AgKCl$_3$ [#15], neutral Cl vacancy defect (2-fold site), 30-atom supercell, elemental reference states by PET-OMat-S (machine-learned potential) (remark: doubtful: it relaxed to a cell whose proportions differ from the given one's by over 8%) => defect formation energy 1.02 eV
Sn$_2$Ge$_5$Si [#6], neutral Ge vacancy defect (site 5 of 5), 32-atom supercell, elemental reference states by DFT (LDA) (remark: doubtful: it includes the strain energy of another functional's geometry) => defect formation energy 2.11 eV
Cr$_5$V$_3$ [#65], neutral Cr vacancy defect (site 3 of 3), 32-atom host supercell, V-rich regime by DFT-r2SCAN => defect formation energy 3.08 eV
TiYNO$_2$ [#24], neutral N vacancy defect, 40-atom supercell, elemental reference states by DFT (LDA) (remark: doubtful: it includes the strain energy of another functional's geometry) => defect formation energy 3.43 eV
AlAgZr [#157], neutral interstitial Ag, 27-atom supercell, elemental reference states by r²SCAN+SOC (remark: doubtful: it includes the strain energy of another functional's geometry) => defect formation energy 2.24 eV
In$_5$Ni [#140], neutral In vacancy defect (10-fold site), 24-atom host supercell, In-rich regime by DFT (LDA) (remark: doubtful: it includes the strain energy of another functional's geometry) => defect formation energy 0.81 eV
AuPt$_3$La$_4$ [#25], neutral interstitial La, 32-atom supercell, elemental reference states by DFT-HSE06 (remark: doubtful: it includes the strain energy of another functional's geometry) => defect formation energy 2.41 eV
CoAlSi [F-43m], neutral Al-on-Si antisite, 24-atom cell, from the pure elements by DFT-HSE06 (remark: doubtful: it includes the strain energy of another functional's geometry) => defect formation energy 0.36 eV